compound; symmetry; system; functional; remark; result
beta-MgMoO₄; -; vanadium incorporated on the molybdenum sublattice (site 2 of 2), substituted fraction x = 1/4; HSE06 hybrid DFT; -; "lattice constant a 10.19 Å; lattice constant b 9.356 Å; lattice constant c 6.970 Å; mean distance from the doped site to its 4 nearest neighbours 1.704 Å; change in volume per atom -1.030 %"
MgZn₂S₂Te; Imm2; calcium incorporated on the magnesium sublattice, substituted fraction x = 1/5; r2SCAN meta-GGA; -; substitution energy -0.74 eV
Zr₆RuTe₂; P31m; neutral interstitial tellurium, 27-atom simulation cell, with respect to the elemental phases; r²SCAN+SOC; doubtful: it includes the strain energy of another functional's geometry; formation energy 2.59 eV
PbAl₂ZrO₆(101̄0) surface; P3̄m1; 9.0 Å thick; r2SCAN meta-GGA; -; ionization potential 5.18 eV
SrMgAl₂Si₂; P3̄m1; -; PET-MAD-S 1.6 (machine-learned potential); -; "shear modulus (Hill average) 26.97 GPa; Young's modulus (Hill average) 68.93 GPa; highest zone-centre vibration of the computed cell 309.0 cm⁻¹; energy of mixing from SrMgSi4 and SrMgAl4 in the P6/mmm structure -99.72 meV/atom; Poisson's ratio (Hill average) 0.278; longitudinal speed of sound in a polycrystal 5.426 km/s"
Hf4InTe8; R-3m; neutral In vacancy, 52-atom cell, from the pure elements; SCAN+rVV10; doubtful: it includes the strain energy of another functional's geometry; formation energy -0.18 eV
K₃NO₃; I4cm; strontium incorporated on the potassium sublattice (6-fold site), 16.7% Sr doping; M08-HX; doubtful; computed widest gap near the Fermi level 2.087 eV
Pd₁₃Te₃; Fd3̄m; -; vdW-DF2; doubtful: it includes the strain energy of another functional's geometry; formation energy 0.03 eV per atom
LaPdBi2; -; (101) film, about 8 Å thick (on the ordered crystal's own axes), with Sb for the outermost Bi; DFT (PBEsol); -; density of states within about 0.2 eV of the Fermi level 0.692 states/eV per atom
Sr₄RhAg₂(110) surface; C2/m; 4.4 Å thick; r²SCAN+rVV10; -; density of states within about 0.2 eV of the Fermi level 0.528 states/eV per atom
Ti₆N₂O; P3̄1m; -; HSE06 hybrid DFT; -; density of states within about 0.4 eV of the Fermi level 0.440 states/eV per atom
BaFe₂Al₉; P6/mmm; -; optB88-vdW; -; density of states within about 0.4 eV of the Fermi level 0.587 states/eV per atom
FeCoPdNi(110) surface; P4mm; 7.2 Å thick; DFT (PBEsol); -; surface energy 2.26 J/m²
InSbTe₂(101̄0) surface; R3̄m; 5.1 Å thick; WC; -; work function 4.22 eV
ordered W₀.₅Mo₀.₅Al(110) surface; P4mm; 11.4 Å thick; HSE03+SOC; -; computed band gap 0.00 eV
Co₇NiB₈; Pm; neutral boron vacancy (site 3 of 8), 32-atom simulation cell, with respect to the elemental phases; HSE06 hybrid DFT; doubtful: it includes the strain energy of another functional's geometry; formation energy 1.36 eV